Simulation summary

BaVO2(PO4) [P21/c] by r²SCAN → mean Bader basin volume (Ba) 24.6 Å³, mean Bader basin volume (V) 6.5 Å³, mean Bader basin volume (P) 2.8 Å³, mean Bader basin volume (O) 15.1 Å³
AgCuY2 [P4/mmm, No. 123] by r²SCAN → mean Bader basin volume (Y) 17.0 Å³, mean Bader basin volume (Cu) 26.2 Å³, mean Bader basin volume (Ag) 29.3 Å³
Zn2Pd8Ti [C2/m, No. 12] by r²SCAN → mean Bader basin volume (Ti) 9.5 Å³, mean Bader basin volume (Pd) 16.1 Å³, mean Bader basin volume (Zn) 11.4 Å³
TlRe6Se8Cl3 [P-1] by r²SCAN → mean Bader basin volume (Tl) 33.3 Å³, mean Bader basin volume (Re) 14.1 Å³, mean Bader basin volume (Se) 28.7 Å³, mean Bader basin volume (Cl) 28.9 Å³